Calculated properties

We ran r2SCAN on tetragonal Ba₂MgGa₄Ge₃ [P4̄m2, No. 115] and found that its electronic DOS at the Fermi energy is 0.35 per eV per atom. We ran r2SCAN on orthorhombic Rh₆Zn₅In [Immm, No. 71] and found that its electronic DOS at the Fermi energy is 0.42 per eV per atom. When ZrFe4Ga8 [I4/mmm] is calculated with r2SCAN, the electronic DOS at the Fermi energy is 0.43 per eV per atom. We ran r2SCAN on tetragonal TiFe₂Ir [P4/mmm, No. 123] and found that its electronic DOS at the Fermi energy is 0.41 per eV per atom. When hexagonal CoGe [P6/mmm, No. 191] is calculated with r2SCAN, the electronic DOS at the Fermi energy is 0.33 per eV per atom. When NaCu4S4 [P-3m1] is calculated with r2SCAN, the electronic DOS at the Fermi energy is 0.24 per eV per atom. When tetragonal YTe₂ [P4/nmm, No. 129] is calculated with r²SCAN+rVV10, the electronic DOS at the Fermi energy is 0.16 per eV per atom. We ran r2SCAN on monoclinic Ba₄AgAu₃ [Pm, No. 6] and found that its electronic DOS at the Fermi energy is 0.64 per eV per atom. When monoclinic Co₂Rh₃Ir₄ [C2/m, No. 12] is calculated with r2SCAN, the electronic DOS at the Fermi energy is 1.05 per eV per atom. We ran r2SCAN on orthorhombic Pd₃PtZn₄ [Pmmm, No. 47] and found that its electronic DOS at the Fermi energy is 0.28 per eV per atom. When orthorhombic ZrIr₄Si₂ [Pnma, No. 62] is calculated with r2SCAN, the electronic DOS at the Fermi energy is 0.47 per eV per atom. When orthorhombic BaAu₅Ga₂ [Immm, No. 71] is calculated with r2SCAN, the electronic DOS at the Fermi energy is 0.36 per eV per atom.